DFT results

[RPBE ΔSCF on r2SCAN+rVV10 geometries] clean Cu(100), surface Cu atom (bonded to 8 Cu, and to N of the adsorbate; level with the adsorbate-free surface's top heavy atom; one of 4 alike) beside reacted NF3 (split into FN (on Cu) and 2 × F (on Cu)), 0.99 nm⁻² coverage (remark: its lab check passed, but had no case like this; other products may be lower): EB(Cu 2p3/2) (EF = 0, calibrated to one experimental line) = 932.51 eV, XPS chemical shift of Cu 2p3/2 from the substrate component = -0.30 eV